When hole-type charge carriers in beta-trisodium hexafluoroaluminate in #71 is calculated with r²SCAN + SOC, the thermoelectric power at 300 K and a carrier density of 1e+18 cm⁻³ is 819 μV K⁻¹, the thermoelectric power at 300 K and a carrier density of 1e+19 cm⁻³ is 621 μV K⁻¹, the thermoelectric power at 300 K and a carrier density of 1e+20 cm⁻³ is 423 μV K⁻¹ and the thermoelectric power at 300 K and a carrier density of 1e+21 cm⁻³ is 227 μV K⁻¹.